Compound; Functional; Remark; Cahill-Pohl minimum thermal conductivity at 300 K [W/(m K)]; Cahill-Pohl minimum thermal conductivity at high temperature [W/(m K)]; Longitudinal speed of sound [km/s]; Transverse speed of sound [km/s]
melt-quenched amorphous Ta2O5; r2SCAN+rVV10; a learned potential made the glass; 0.76; 0.82; 4.02; 2.20